Computed values

BEEF-vdW predicts that Ta substituting for Ti in TiAu (P4/mmm) (1 in 16) has a DOS within ~0.4 eV of E$_F$ of 1.220 states/eV per atom.

HSE06 predicts that a Cd dopant on an Al site (Cd$_{Al}$) (next to 2 Co, 2 Ni and 4 Pt) in CoPt$_3$Ni$_2$Al$_6$ (C2/m) (substituted fraction x = 1/12) (remark: not the ground state) has a DOS within ~0.4 eV of E$_F$ of 0.224 states/eV per atom, a spin polarization P close to the Fermi level of 3.85 %, a net spin magnetic moment per cell of 3.978 μ_B and a largest on-site spin moment of 1.758 μ_B.

LDA gives a neutral vacant C site (Vac$_{C}$) (site 2 of 5) in Nb$_2$Si$_3$C$_5$ (P3m1) (40-atom supercell) a DOS within ~0.4 eV of E$_F$ of 0.371 states/eV per atom.

WC gives Ca$_2$Mg$_5$As$_3$N$_2$ (I4/mmm) a DOS within ~0.4 eV of E$_F$ of 0.468 states/eV per atom.

r2SCAN predicts that a Li dopant on a Mg site (Li$_{Mg}$) in Ba$_3$Mg$_2$Al$_7$ (C2/m) (substituted fraction x = 1/6) has a DOS within ~0.4 eV of E$_F$ of 0.416 states/eV per atom.

BEEF-vdW predicts that Ca substituting for Pt in PtCu3 (Pm-3m) (1 in 8) has a DOS within ~0.4 eV of E$_F$ of 0.345 states/eV per atom.

PBEsol predicts that Ta$_9$VMo$_6$ (Cm) (dopants far apart) has a DOS within ~0.4 eV of E$_F$ of 0.897 states/eV per atom and a pair association energy (negative favors association) of -0.081 eV.

OFR2 gives LaNiO3 (R-3c) a DOS within ~0.4 eV of E$_F$ of 0.314 states/eV per atom.